Simulation summary

At the DFT (PBEsol) level, BaZnGe₂O₆ (R3̄) (on the lattice of SrZnGe2O6) shows a bulk modulus B of 144 GPa.